Compound & Symmetry & System & Functional & Result & experimental value \\
\hline
Nb7Ru & Im-3m & +1.5% uniaxial strain along [001] & MACE-MPA-0 (machine-learned potential) & ΔE vs. the undeformed cell 3.156 meV/atom; uniaxial stress σ (positive in tension) 3.841 GPa & - \\
Ti$_2$Co$_3$Ag$_2$ & R3m & - & r2SCAN meta-GGA & cell length a 2.775 angstrom; lattice parameter c 45.58 angstrom; calculated density 8.000 g/cm³; mean nearest-neighbor separation 2.637 angstrom & - \\
TaTi$_2$Si$_2$C$_5$ & P3m1 & - & r2SCAN meta-GGA & volume 12.2 Å³/atom & - \\
Ga3AlN2P2 & Pm & - & DFT (PBEsol) & energy at which optical absorption first reaches 10 per micrometre 2.436 eV; optical reflectivity at a wavelength of 589 nm 30.41 %; 589 nm refractive index 3.442; extinction coefficient at 589 nm 0.232; 193 nm refractive index 1.920; extinction coefficient at 193 nm 2.547 & - \\
CdO & Pm$\bar{3}$m & - & r2SCAN-L & density of states within about 0.2 eV of the Fermi energy 0.359 states/eV per atom; average v$_F$ 1.394 10⁵ m/s & - \\
Sc$_2$O$_3$ & Pbca & (100)-plane biaxial strain: +3.6% & DD-r2SCANH & calculated E$_{gap}$ 6.48 eV & unstrained Sc2O3 (bixbyite, Ia-3): band gap 6.3 eV \\
MnFe$_6$Ni & Pmm2 & - & r2SCAN meta-GGA & cell length a 2.858 angstrom; lattice parameter b 4.106 angstrom; lattice parameter c 8.114 angstrom; calculated density 7.826 g/cm³; mean nearest-neighbor separation 2.467 angstrom & - \\
TaNb$_5$C$_3$S$_6$ & Cm & - & BEEF-vdW & volume 16.9 Å³/atom & - \\
Al$_4$PAsBiSb & Pm & - & HSE06 hybrid DFT & calculated direct gap E$_g$,dir 0.716 eV & - \\
V$_2$RhNi & P4/mmm & - & HISS & calculated E$_{gap}$ 0.00 eV & - \\
SnPb$_4$Se$_5$ & R$\bar{3}$m & - & OFR2 & calculated direct gap E$_g$,dir 0.313 eV & - \\
Hf$_2$Ni$_3$Cu$_3$ & R32 & - & HSE06 hybrid DFT & density of states within about 0.2 eV of the Fermi energy 0.296 states/eV per atom & - \\
MoRu$_6$Co & Cmm2 & +1.6% uniaxial deformation along [010] & MS-B86bl & density of states within about 0.2 eV of the Fermi energy 0.978 states/eV per atom & - \\
CdSe & P42/mnm & +4.5% biaxial strain in the (100) plane & HSE06 hybrid DFT & calculated direct gap E$_g$,dir 1.381 eV; average in-plane stress (tensile positive) 2.662 GPa & unstrained CdSe (α, P63mc): band gap 1.74 eV (298 K) \\
cotunnite (PbCl$_2$) & - & shear strain of +1.5% between the [010] and [100] directions & mTASK & hole effective mass (harmonic mean over directions) 2.119 m₀ & - \\
Zn$_2$PbS$_3$ & P$\bar{3}$m1 & - & SCAN & calculated E$_{gap}$ 0.26 eV & - \\